* BaSr₂Zn₃O₆ (space group C2), at 4.5 GPa: r²SCAN static dielectric constant 12.3
* Sc₃Pd₂Mg₃Si (space group P-62m): PET-OMAD-S (machine-learned potential) (remark: doubtful: it relaxed to a cell whose proportions differ from the given one's by over 8%; without LO-TO splitting) highest zone-center phonon 355 cm⁻¹